Computed values

Within r2SCAN+rVV10, neutral Vac_Ga in InGa₃Sb₄ (space group P4̄3m, cubic) (Ga-rich) is found to have a formation energy before geometry optimization of 2.66 eV. Within r²SCAN, the CaMg₂As₂(101̄2) surface (space group P3̄m1, trigonal) (terminated by As over Mg, from the bulk band edges) is found to have a conduction band minimum below the vacuum level of 2.9 eV. N_O in LaNb₇O₁₂ (space group P2₁/c, monoclinic) (Wyckoff position 2c at (0, 0, 0.5), growth conditions giving the defect its lowest formation energy) was studied in r2SCAN with HSE06 band edges (remark: further charges may be stable), where its defect formation energy at the valence band maximum (q = -1) equals 1.39 eV. The (211) surface of AuAlSe2 (space group P42/m) (ending in Al over Se) was studied in r2SCAN+rVV10, where its empty surface state depth below E_C equals 0.23 eV and its direction-averaged surface stress (tensile positive) equals 0.4 N/m.